Computed values

With PBEsol, we obtain for Bi2OSe2 (Cmc21) a volume of 24 Å³ per atom.